Simulation summary

Q: What does TASK give for interstitial H near the Ge(001)/GeO2 interface (0.1 Å into the Ge from interface 2, bonded to 1 O at charge +1, bonded to 1 O at charge -1) (remark: one site in one model; a metastable level in HSE06; the H stays a proton, with its electrons on the stack's own atoms; the same calculation in HSE06 missed its lab check)?
A: The (+1/0) charge transition level above the Ge VBM is 0.62 eV and the (0/-1) charge transition level above the Ge VBM is 0.08 eV.

Q: What does DFT-r2SCAN give for WC (P-6m2) (WC-type structure, in compression along [2-1-10], other stresses relaxed)?
A: The lateral strain in the [0001] direction at 0.8% axial compression is 0.1 %, the lateral strain in the [0001] direction at 2% axial compression is 0.2 %, the lateral strain in the [0001] direction at 4% axial compression is 0.5 %, the lateral strain in the [0001] direction at 6% axial compression is 0.8 %, the lateral strain in the [0001] direction at 8% axial compression is 1.1 % and the lateral strain in the [0001] direction at 10% axial compression is 1.5 %.

Task: estimate the DFT-HSE06 result for a Si-centred dangling bond with O₂Si back-bonds near the interface of SiO2 grown on Si(110) (1.4 Å into the amorphous SiO2 from interface 1, total charge 0, reaction: Si-F + H2O → Si-OH + HF) (remark: one path at one site in one model; not checked against measurements).
Answer: energy of the initial state with respect to a lone neutral passivated site and a free H2O molecule -0.22 eV

Task: estimate the HSE06 on r²SCAN geometries result for an O atom (bonded to 3 In and 1 Ga; 3.12 Å from the defect) at interstitial H (charge +1; as a hydroxyl; nearest metals In at 2.5 Å, In at 2.7 Å, In at 2.9 Å, In at 3.0 Å and In at 3.1 Å) in amorphous indium gallium oxide with an atomic In:Ga ratio of 3:1 (remark: such values missed their lab check; a learned potential made the glass).
Answer: C_Q (e²qQ/h) of ¹⁷O 1.70 MHz

Task: estimate the DFT-HSE06 result for an interstitial Zn atom (Zn_i) in cubic diamond (carbon) (remark: a lower state may be missing; this method missed its lab check).
Answer: upper limit of the stable charge-state range 2 e and lowest stable defect charge state -2 e

Task: estimate the DFT-HSE06 result for a vacancy on the Si site near the SiO2-on-4H-SiC(11-20) interface (d = 0.7 Å into 4H-SiC (interface 1), bonds to 3 C + 1 O) (remark: one site in one model; this method missed its lab check).
Answer: isotropic part of the C-13 hyperfine tensor on the atom with the most spin, charge state -2 50.5 MHz

Task: estimate the PBEsol ΔSCF on r²SCAN+rVV10 geometries result for a C atom (bonded to 3 H and N; one of 6 alike) of intact adsorbed SiH(NMe2)3 on hydroxylated m-ZrO2(-111) at a bridging OH coverage of 4.5 nm⁻² (areal coverage of 0.75 per square nanometer) (remark: its lab check passed, but had no case like this; a bond of the surface opens).
Answer: C 1s binding energy (referenced to the vacuum level of the adsorbate-free surface, calibrated to one measured line) 290.49 eV

Task: estimate the PBEsol ΔSCF on r²SCAN geometries result for In on Ga's site next to interstitial H in wurtzite GaN (P63mc) (charge +1, atom: In with 4 N at 2.08 to 2.23 Å, part of the defect) (remark: such values missed their lab check, which had only other elements).
Answer: In 3d binding energy minus that of indium substituting for gallium in charge state 0 0.96 eV

Task: estimate the PBE0-D3(BJ)/SMD//B3LYP-D4 result for hydrolysis of Si(OSiH3)(OH)F–OSiH3 (a cluster mimicking SiO2) at the Si–O bond promoted by NH3(aq) (3 extra explicit H2O, [etchant] = 1 M, associative pathway) (remark: this method missed its lab check).
Answer: free energy of the pre-reaction complex with respect to the isolated reactants at 25 °C -3.4 kJ mol⁻¹, Gibbs free energy of the first transition state (Si-O bond formation and H transfer) relative to the separated reactants at 25 °C 46.3 kJ mol⁻¹, ΔG(INT) vs. separated reactants (adduct, 25 °C) 7.2 kJ mol⁻¹, Gibbs free energy change ΔG on going from the separated reactants to the second TS (Si–O scission) at 25 °C 46.8 kJ mol⁻¹ and ΔG of the product complex vs. separated reactants (25 °C) 4.5 kJ mol⁻¹

Q: What does ωB97M-V/C-PCM//B3LYP-D4 give for the aqueous-phase reaction of OH⁻ with SiF3-SiH2SiH3 (Si cluster model) that breaks the Si-Si bond (3 extra explicit H2O, [etchant] = 1 M, associative pathway) (remark: this method missed its lab check; the change with temperature is unreliable)?
A: The log₁₀(k_TST/s⁻¹) per bond (80 °C, [etchant] = 1 M) is 4.0.

Q: What does HSE06 ΔSCF on r²SCAN+rVV10 geometries give for a Ti atom (in C9H24N3Ti; bonded to 3 N, and to O of the surface) of the adsorbed product of the step O-H* + Ti(NEtMe)4 → O-Ti(NEtMe)3* + HNEtMe on hydroxylated anatase TiO2(001), with 4.7 terminal OH per nm² (coverage 0.78 per nm²) (remark: its lab check passed, but had no case like this; the real surface's full reconstruction is left out; the product may have lower forms; less sure for a transition metal in a compound)?
A: The Ti 2p3/2 binding energy shift relative to the substrate peak is -2.98 eV.

Task: estimate the r²SCAN+rVV10 result for the reaction Zr* + 4 F* + 4 CH3COOH(g) → Zr(CH3COO)4(g) + 4 HF(g) at the added Zr atom (originally bonded to 6 F) on β-ZrF4(100) with one additional formula unit of ZrF4 (surface area of 1.54 nm² per cell) (remark: this method missed its lab check on which materials etch).
Answer: overall reaction energy per removed atom 2.41 eV